Calculated properties

CoAl2 in P2/m by RPBE → electronic density of states near the Fermi level (within about 0.2 eV) 0.545 states/eV per atom
ZrTe2 (zirconium(IV) telluride) in P-3m1, two-dimensional crystal, 3L by PBEsol → electronic density of states near the Fermi level (within about 0.2 eV) 0.338 states/eV per atom
TiSi in Cmmm, (100) surface, 9.1 Å film by PBE (remark: doubtful) → electronic density of states near the Fermi level (within about 0.2 eV) 0.774 states/eV per atom
NiSi2 (nickel disilicide) in P-3m1 by PBE → electronic density of states near the Fermi level (within about 0.2 eV) 0.291 states/eV per atom, mean magnitude of the group velocity on the Fermi surface 9.724 10⁵ m/s
TiSSe in P3m1, two-dimensional crystal, 3L by MS2 → electronic density of states near the Fermi level (within about 0.2 eV) 0.179 states/eV per atom
(11-20) omega-phase titanium surface, 11.4 Å thick film by PBEsol → electronic density of states near the Fermi level (within about 0.2 eV) 1.506 states/eV per atom
PdNiSi2 in Pmn21, (010) surface, 10.7 Å film by r2SCAN → electronic density of states near the Fermi level (within about 0.2 eV) 0.298 states/eV per atom
(001) MoGe surface in P2_13, 9.9 Å thick film by PBEsol → electronic density of states near the Fermi level (within about 0.2 eV) 0.704 states/eV per atom